We ran HSE06 on AlBNP (P3m1) (-2% uniaxial strain along [1-100]) and found that its calculated bandgap energy is 1.90 eV.
We ran r2SCAN on Mg2Si2Bi3Sb (C2) and found that its calculated bandgap energy is 0.32 eV.
When TiHf2SSe5 (Cm) (at 1.5 GPa) is calculated with r2SCAN+D3(BJ), the calculated bandgap energy is 0.19 eV.
When InIrLi2 (F-43m) is calculated with BEEF-vdW, the calculated bandgap energy is 0.00 eV.